First-principles data

wurtzite aluminum arsenide, under biaxial strain of +2% in the (0001) plane by GFN1-xTB (tight binding) => lowest zone-center optical phonon frequency (negative if imaginary) 42.96 1/cm
ordered PtS₀.₅Se₀.₅Te [Pm], under biaxial strain of +1% in the (001) plane by rev-vdW-DF2 => cell parameter a 5.029 Å, unit-cell edge length b 3.941 Å, unit cell dimension c 6.707 Å, ρ_calc 9.449 g/cm^3, average nearest-neighbor distance 2.572 Å, minimum first-shell distance around S 2.481 Å
SnGePb6 [P-42m], +1.5% biaxial strain in the (001) plane by DFT (PBE) => volume per atom 40.7 A^3/atom
Mg₄VN₄ [P-43m], under biaxial strain of -2.4% in the (001) plane by MACE-MPA-0 (machine-learned potential) => volume per atom 11.9 A^3/atom
PtNiGeSi [Pm], pressure: 15 GPa by WC => DOS within ~0.2 eV of EF 0.316 states/eV per atom
TiWPtCu [P4mm] by EAM (force field) (remark: doubtful: it relaxed to a cell whose proportions differ from the given one's by over 8%) => lowest zone-center optical phonon frequency (negative if imaginary) 100.3 1/cm
Pb₂LaNbO₆ [Fm-3m] by DFT (PBEsol) => lowest zone-center optical phonon frequency (negative if imaginary) -219.9 1/cm
YSc₂InN₄ [P2/m] by DFT (PBEsol) => electron effective mass m* 0.28 mₑ
BiCl [C2/m] by PET-MAD-S 1.6+D3(BJ) (machine-learned potential) => volume per atom 31.8 A^3/atom
Fe3O4 [F-43m] by HSE03 => theoretical bandgap 0.00 eV
Ag6SiWO8 [R3] by PBEsol+U (remark: doubtful) => reciprocal of the direction-averaged inverse hole effective mass 6.022 mₑ
ilmenite TiFeO₃ [R-3] by DFT (PBE) => DOS within ~0.2 eV of EF 0.428 states/eV per atom, spin polarization around the Fermi energy -100 %, maximum spin magnetic moment on a single atom 3.397 μB, relative energy vs. the Cmcm polymorph -140.6 meV/atom [experimental value: ordered moment = 4 μB (ilmenite, for Fe)]
TaMoSe₄, two-dimensional crystal, uniaxial strain of +1.5% in the sheet plane, transverse to the shortest primitive vector by DFT (PBE) (remark: without LO-TO splitting) => highest-frequency Γ mode without LO–TO splitting 298 1/cm
ordered Al₀.₇₅Ga₀.₂₅P [P-43m], under biaxial strain of +1.6% in the (111) plane by GW (G0W0@PBEsol) => theoretical bandgap 2.10 eV
TaTi₅C₄Si₂ [P-3m1] by LAK (remark: doubtful: it includes the strain energy of another functional's geometry) => E_f -0.80 eV atom⁻¹
manganese metasilicate [R-3], lattice parameters set to MnGeO₃ values by MS2 => maximum spin magnetic moment on a single atom 4.535 μB
half-Heusler TiNiSi by DFT (PBEsol) => E_f -0.82 eV atom⁻¹
CdHg4S5 [I-4m2], +1.5% uniaxial strain along [110] by DFT-LDA => volume per atom 24.8 A^3/atom
ordered Cd₀.₇₅Zn₀.₂₅Se [Pmc2₁] by r2SCAN meta-GGA => ΔE vs. P21 order -1.215 meV/atom
rhombohedral BaTiO3 [R3m], -1.5% uniaxial strain along [0001] by DFT (PBE) => lowest zone-center optical phonon frequency (negative if imaginary) 157.5 1/cm, average ε∞ 5.651, static refractive index n(0) averaged over directions 2.377, linear birefringence (e-ray index minus o-ray index) -0.140 [experimental value: unstrained BaTiO3 (P4mm): electronic permittivity = 5.76 (square of refractive index), size of the birefringence = 0.064 (single crystal, at 600 nm); unstrained BaTiO3 (cubic): refractive index = 2.42 (at 633 nm, above Curie temperature)]
Ru4Pt [I4/mmm] by DFT (PBE) => ρλ along the c-axis 11.60 10⁻¹⁶ Ω m²
zinc telluride, under biaxial strain of +0.5% in the (001) plane by HSE06@PBE => theoretical minimum direct energy gap 1.849 eV [experimental value: unstrained ZnTe (cubic, F-43m): band gap = 2.25 eV (300 K)]
InGaO3 [Cm] by DFT (PBEsol) => minimum first-shell distance around In 2.002 Å, maximum distance from In to its first-shell neighbors 2.207 Å
cubic lead zirconate [Pm-3m] by SCAN => bulk modulus B0 174 GPa [experimental value: PbZrO3 (orthorhombic perovskite, Pbam): bulk modulus = 154 GPa]